Calculated properties

Task: estimate the DFT (r2SCAN) result for MgCu5Ge2 in P4/mmm.
Answer: interband ε2 (3 eV) 16 and interband ε2 (5 eV) 7.5

Task: estimate the DFT (r2SCAN) result for Nb6BiSb in Pm-3.
Answer: nearest neighbours (Nb–Nb) 2.63 Å, nearest neighbours (Nb–Sb) 2.97 Å and nearest neighbours (Nb–Bi) 2.98 Å

Q: What does hybrid DFT (HSE06) give for SrNiSnGe₂ in #107?
A: The calculated band gap is 0.00 eV.

Task: estimate the DFT (r2SCAN) result for TlZnF₆ in #148.
Answer: net moment 0.12 μB per atom

Task: estimate the r2SCAN+rVV10 result for Cs₆BaBr₈ in #148.
Answer: mean Bader basin volume (Cs) 38.8 Å³, mean Bader basin volume (Ba) 27.6 Å³ and mean Bader basin volume (Br) 45.0 Å³

Task: estimate the DFT (r2SCAN) result for Rb₂BaTa₂O₇ in #139.
Answer: hole mass (in the ab plane) 2.5 m_e

Task: estimate the DFT (r2SCAN) result for LaSc2Cu9 in P63/mmc.
Answer: mean Bader charge (La) 1.42 e, mean Bader charge (Sc) 1.53 e and mean Bader charge (Cu) -0.50 e

Q: What does hybrid DFT (HSE06) give for K₂CdSnCl₆ in #146?
A: The calculated band gap is 3.20 eV.